Within mTASK, GaAl2BAs4 (space group No. 44) is found to have a density of states within about 0.2 eV of the Fermi level of 0.249 states/eV per atom.

Within LDA, RuNi3GeSi3 (space group R3) is found to have a density of states within about 0.2 eV of the Fermi level of 0.363 states/eV per atom.